DFT (PBEsol) predicts that orthorhombic MoNbN2 in Pmma (remark: doubtful: it includes the strain energy of another functional's geometry) has an energy relative to the P-3m1 order with 25% unlike pairs of -10.48 meV/atom. MACE-MPA-0 (machine-learned potential) gives trigonal Pt2SSe3 in P-3m1 (ordering with P-3m1 symmetry, 12% of pairs unlike) (remark: doubtful: it includes the strain energy of another functional's geometry) an energy relative to the P-3m1 order with 25% unlike pairs of 8.876 meV/atom. optB88-vdW gives orthorhombic MoZrN2 in Pmma (remark: doubtful: it includes the strain energy of another functional's geometry) an energy relative to the P-3m1 order with 25% unlike pairs of -65.33 meV/atom.